Calculated properties

## Ca₂PdAu (P4/mmm, no. 123), Hᵢ×, 32-atom supercell, elemental reference states
hybrid DFT (HSE06) results
remark: doubtful: it includes the strain energy of another functional's geometry
defect formation energy: -0.29 eV

## Y₅IrZn₄ (P4/mmm, no. 123), Zn_Y× (site 3 of 3), 40-atom supercell
DFT (PBEsol) results
density of states within about 0.4 eV of the Fermi level: 0.750 states/eV per atom